Calculated properties

We ran r²SCAN+rVV10 on TlCa2AcTe4 in P2/m and found that its Bader volume averaged over Tl sites is 30.6 Å3, its Bader volume averaged over Ca sites is 15.2 Å3, its Bader volume averaged over Ac sites is 27.8 Å3 and its Bader volume averaged over Te sites is 48.6 Å3.
We ran DFT-r2SCAN on Ca2NiZn2 in Ibam, #72 and found that its Bader volume averaged over Ca sites is 16.3 Å3, its Bader volume averaged over Ni sites is 19.4 Å3 and its Bader volume averaged over Zn sites is 33.2 Å3.
When BaIrSb2 in Cmcm is calculated with r²SCAN+rVV10, the Bader volume averaged over Ba sites is 26.6 Å3, the Bader volume averaged over Ir sites is 24.9 Å3 and the Bader volume averaged over Sb sites is 28.3 Å3.
We ran DFT-r2SCAN on ScAs3O9 in Cc, #9 and found that its Bader volume averaged over Sc sites is 8.5 Å3, its Bader volume averaged over As sites is 8.0 Å3 and its Bader volume averaged over O sites is 17.3 Å3.
We ran r²SCAN+U on Rb4V3F10 in I4/mmm, #139 and found that its Bader volume averaged over Rb sites is 23.7 Å3, its Bader volume averaged over V sites is 10.1 Å3 and its Bader volume averaged over F sites is 14.2 Å3.
We ran r²SCAN+rVV10 on β-bismuth monoiodide and found that its Bader volume averaged over Bi sites is 34.0 Å3 and its Bader volume averaged over I sites is 46.9 Å3.
When NbIr6Zn5 in Cmmm, #65 is calculated with DFT-r2SCAN, the Bader volume averaged over Nb sites is 11.0 Å3, the Bader volume averaged over Ir sites is 18.0 Å3 and the Bader volume averaged over Zn sites is 9.7 Å3.
We ran DFT-r2SCAN on Ag2AuIn in F-43m, #216 and found that its Bader volume averaged over Ag sites is 17.4 Å3, its Bader volume averaged over Au sites is 21.6 Å3 and its Bader volume averaged over In sites is 17.2 Å3.
We ran r²SCAN+rVV10 on K2BeSnS4 in I-4, #82 and found that its Bader volume averaged over K sites is 21.0 Å3, its Bader volume averaged over Be sites is 2.1 Å3, its Bader volume averaged over Sn sites is 18.6 Å3 and its Bader volume averaged over S sites is 33.1 Å3.
We ran DFT-r2SCAN on Y2Pt4InAl in P-3m1, #164 and found that its Bader volume averaged over Y sites is 14.3 Å3, its Bader volume averaged over Pt sites is 25.3 Å3, its Bader volume averaged over In sites is 17.2 Å3 and its Bader volume averaged over Al sites is 8.5 Å3.
We ran DFT-r2SCAN on Ba6Ag16N in Im-3m, #229 and found that its Bader volume averaged over Ba sites is 26.5 Å3, its Bader volume averaged over Ag sites is 23.1 Å3 and its Bader volume averaged over N sites is 20.0 Å3.
We ran DFT-r2SCAN on Fe2Pd8Te in C2/m and found that its Bader volume averaged over Fe sites is 10.6 Å3, its Bader volume averaged over Pd sites is 16.0 Å3 and its Bader volume averaged over Te sites is 19.0 Å3.
We ran DFT-r2SCAN on La2CuScSe5 in Cmc21 and found that its Bader volume averaged over La sites is 21.5 Å3, its Bader volume averaged over Cu sites is 14.1 Å3, its Bader volume averaged over Sc sites is 10.9 Å3 and its Bader volume averaged over Se sites is 29.6 Å3.
When Ti4PdZn in P4/mmm is calculated with DFT-r2SCAN, the Bader volume averaged over Ti sites is 13.2 Å3, the Bader volume averaged over Pd sites is 21.6 Å3 and the Bader volume averaged over Zn sites is 19.2 Å3.
When ScMg2Au2 in Pmmn is calculated with DFT-r2SCAN, the Bader volume averaged over Sc sites is 12.0 Å3, the Bader volume averaged over Mg sites is 7.4 Å3 and the Bader volume averaged over Au sites is 38.6 Å3.
When Ni2PtZn in P4/mmm is calculated with DFT-r2SCAN, the Bader volume averaged over Ni sites is 11.0 Å3, the Bader volume averaged over Pt sites is 17.6 Å3 and the Bader volume averaged over Zn sites is 10.1 Å3.
We ran DFT-r2SCAN on Ti2RuAl in P4/mmm, #123 and found that its Bader volume averaged over Ti sites is 10.7 Å3, its Bader volume averaged over Ru sites is 21.4 Å3 and its Bader volume averaged over Al sites is 17.7 Å3.
We ran DFT-r2SCAN on Y9AlGe3S21 in R3 and found that its Bader volume averaged over Y sites is 14.6 Å3, its Bader volume averaged over Al sites is 4.6 Å3, its Bader volume averaged over Ge sites is 11.8 Å3 and its Bader volume averaged over S sites is 26.5 Å3.
We ran DFT-r2SCAN on NbV2Pd8 in C2/m, #12 and found that its Bader volume averaged over Nb sites is 12.7 Å3, its Bader volume averaged over V sites is 10.4 Å3 and its Bader volume averaged over Pd sites is 16.3 Å3.
When Ca2NiRhGe2 in P-4m2, #115 is calculated with DFT-r2SCAN, the Bader volume averaged over Ca sites is 14.8 Å3, the Bader volume averaged over Ni sites is 14.6 Å3, the Bader volume averaged over Rh sites is 19.7 Å3 and the Bader volume averaged over Ge sites is 27.1 Å3.
We ran r²SCAN+U+rVV10 on K3Mn2SnBr9 in P-3m1, #164 and found that its Bader volume averaged over K sites is 25.6 Å3, its Bader volume averaged over Mn sites is 11.9 Å3, its Bader volume averaged over Sn sites is 21.6 Å3 and its Bader volume averaged over Br sites is 40.1 Å3.
When K4Pa3UO12 in Im-3m, #229 is calculated with DFT-r2SCAN, the Bader volume averaged over K sites is 18.8 Å3, the Bader volume averaged over Pa sites is 15.6 Å3, the Bader volume averaged over U sites is 15.4 Å3 and the Bader volume averaged over O sites is 15.9 Å3.
When BaCuSe2 in P4/nmm, #129 is calculated with r²SCAN+rVV10, the Bader volume averaged over Ba sites is 26.5 Å3, the Bader volume averaged over Cu sites is 13.0 Å3 and the Bader volume averaged over Se sites is 30.4 Å3.
We ran r²SCAN+U+rVV10 on Ti3AtCl7 in Cm, #8 and found that its Bader volume averaged over Ti sites is 10.5 Å3, its Bader volume averaged over At sites is 42.7 Å3 and its Bader volume averaged over Cl sites is 30.3 Å3.